[B3LYP-D4/C-PCM] INT2 on the aqueous-phase pathway for Si–N bond breaking by H3PO4 in the Si(NH2)(OH)2-NH2 cluster model of silicon nitride, 3 further explicit waters, etchant at 1 mol/L, associative path; at this point: adduct: d(Si–N) for the bond to the leaving group = 1.738 Å
[B3LYP-D4/C-PCM] Si(NH2)3-NH2 cluster (model of Si3N4) at the intermediate of aqueous Si-N bond cleavage by HF, 6 further explicit waters, etchant at 1 mol/L, associative path; at this point: adduct: d(Si–N) for the bond to the leaving group = 2.002 Å, new Si–F bond length = 1.721 Å, ∠(new ligand–central atom–leaving group) = 180 deg
[ωB97X-D3(BJ)] transition state of the gas-phase protolysis SiH(N(CH3)2)3 + CH3OH → SiH(N(CH3)2)2(OCH3) + HN(CH3)2, singlet path: Si-N distance (breaking bond) = 1.87 Å, MBO(Si–N) for the breaking bond = 0.78, H-O distance (breaking bond) = 1.24 Å, MBO(H–O) for the breaking bond = 0.45, d(Si–O) of the forming bond = 2.16 Å, MBO(Si···O) for the bond being formed = 0.45
[B3LYP-D4/C-PCM] second intermediate for Si-N bond breaking in silicon nitride wet etching (cluster model SiH(OH)2-NHSiH3, aqueous, H2O attack assisted by NH3), 3 further explicit waters, etchant at 1 mol/L, associative path; at this point: adduct: d(Si–N) for the bond to the leaving group = 2.165 Å
[B3LYP-D4/C-PCM] intermediate in the aqueous cleavage of the Si-N bond of Si(OSiH3)3-NHSiH3 (a cluster model of silicon oxynitride) by H3PO4 with H3O⁺, 3 further explicit waters, etchant at 1 mol/L, its parts already together, associative path; at this point: adduct: d(Si–N) for the bond to the leaving group = 2.005 Å
[B3LYP-D4/C-PCM] SiF3-N(SiH3)2 cluster (model of Si3N4) at the intermediate of aqueous Si-N bond cleavage by HF, no further explicit waters, etchant at 1 mol/L, associative path; at this point: adduct: d(Si–N) for the bond to the leaving group = 1.979 Å
[B3LYP-D4/C-PCM] 1st TS for Si-N cleavage with OH⁻(aq) as the etching species and the SiF3-NHBH2 cluster standing in for SiBN, 3 further explicit waters, etchant at 1 mol/L, associative path; at this point: Si-O forms and H transfer: d(Si–N) for the bond to the leaving group = 1.685 Å, modulus of the imaginary frequency ωi = 51 1/cm, incipient Si–O bond length = 2.815 Å, angle θ between the incipient bond and the bond to the leaving group (LG) = 77 deg
[B3LYP-D4/C-PCM] the second transition state in the aqueous cleavage of the Si-N bond of SiF2-NH in the ring SiF2NH(SiH2NH) (a cluster model of silicon nitride) by water (helped by H3PO4), 3 further explicit waters, etchant at 1 mol/L, associative path; at this point: 3 H transfers: d(Si–N) for the bond to the leaving group = 1.771 Å, modulus of the imaginary frequency ωi = 615 1/cm
[B3LYP-D4/C-PCM] transition state 1 of the Si(NH2)(OH)2-N(SiH3)2 + H2F3⁻ reaction in water (Si-N cleavage, silicon nitride cluster model), 3 further explicit waters, etchant at 1 mol/L, associative path; at this point: Si-F forms: d(Si–N) for the bond to the leaving group = 1.719 Å, modulus of the imaginary frequency ωi = 138 1/cm, incipient Si–F bond length = 2.227 Å, angle θ between the incipient bond and the bond to the leaving group (LG) = 80 deg
[B3LYP-D4/C-PCM] second reaction intermediate for cleavage of the Si–N bond in SiF3-NHSiH3 (silicon nitride cluster model) by HF2⁻ in aqueous solution, 6 further explicit waters, etchant at 1 mol/L, associative path; at this point: adduct: d(Si–N) for the bond to the leaving group = 1.742 Å, new Si–O bond length = 1.669 Å, ∠(new ligand–central atom–leaving group) = 124 deg
[B3LYP-D4/C-PCM] fourth transition state in the aqueous cleavage of the Si-N bond of Si(NH2)2(OH)-NHSiH3 (a cluster model of silicon nitride) by water, 4 further explicit waters, in pure water, associative path; at this point: H transfer: d(Si–N) for the bond to the leaving group = 2.049 Å, modulus of the imaginary frequency ωi = 428 1/cm
[ωB97X-D3(BJ)] gas-phase reaction Si(CH3)3(NHSi(CH3)3) + Si(NH2)(OSiH3)3 → Si(CH3)3(NH2) + Si(CH3)3(NHSi(OSiH3)3), second reactant: a molecular model of an amino group on oxide; surface modeled: silicon oxynitride: r(Si–N) for the bond formed in the first product = 1.73 Å, Mayer's bond order for the new silicon-nitrogen bond in the first-listed product = 1.15, Hirshfeld charge q(Si) in the first product = 0.41 e, length of the new silicon–nitrogen bond in the second reaction product = 1.69 Å, second-product Mayer bond order for the newly created Si–N bond = 1.25, Hirshfeld partial charge on Si at the reaction center of the second product = 0.58 e
[B3LYP-D4/C-PCM] intermediate INT1 of aqueous-phase Si–N bond scission by OH⁻ in the Si3N4 model cluster Si(NH2)3-NH2, 2 further explicit waters, etchant at 1 mol/L, associative path; at this point: adduct: d(Si–N) for the bond to the leaving group = 1.800 Å, new Si–O bond length = 1.825 Å, ∠(new ligand–central atom–leaving group) = 90 deg
[B3LYP-D4/C-PCM] the second transition state in the aqueous cleavage of the Si-N bond of Si(OH)3-NHSi(OH)3 (a cluster model of silicon nitride) by water (helped by NH3), 3 further explicit waters, etchant at 1 mol/L, associative path; at this point: H transfer: d(Si–N) for the bond to the leaving group = 1.905 Å, modulus of the imaginary frequency ωi = 1044 1/cm
[B3LYP-D4/C-PCM] third intermediate in the aqueous cleavage of the Si-N bond of SiF3-N(SiH3)2 (a cluster model of silicon nitride) by water, 6 further explicit waters, in pure water, associative path; at this point: adduct: d(Si–N) for the bond to the leaving group = 1.989 Å, new Si–O bond length = 1.633 Å, ∠(new ligand–central atom–leaving group) = 89 deg
[ωB97X-D3(BJ)] transition state of the gas-phase ligand exchange Ta(N(CH3)2)5 + SiH2Cl2 → TaH(N(CH3)2)4 + SiHCl2N(CH3)2, singlet path, step 1 of 2: Si-N bond distance (bond that forms during the reaction) = 2.96 Å, MBO of the Si–N bond that forms in the reaction = 0.09